crystal & symmetry & method & result \\
\hline
Cd ZIF with Br at position 2 and Br at 4 and 5 & - & PBE-D4 & RI 1.519; ε(0) 2.74; diameter of the largest sphere that fits in the pores 9.36 Å \\
Ba3Lu2O5Se & P4/mmm & r²SCAN, of the electrons alone & refractive index (RI) 2.108; birefringence magnitude 0.028 \\
Cd-ZIF (2-F, 4-F, 5-F) & - & PBE-D3 & RI 1.259; ε(0) 1.96; calculated density 1.16 g cm⁻³ \\
SiGeO$_4$ zeolite TON with 0 bridging CH$_2$ groups & - & PBE perturbation theory & RI 1.509 \\